[PBE+D4] wurtzite cadmium selenide: lowest optical phonon frequency at Γ (imaginary shown as negative) = 25.64 cm^-1
[DFT (PBE)] tantalum arsenide (I41md, no. 109), biaxial ε∥ = +1.6%, (001) plane: E_strained − E_unstrained = 8.055 meV/atom, mean in-plane stress (negative in compression) = 4.826 GPa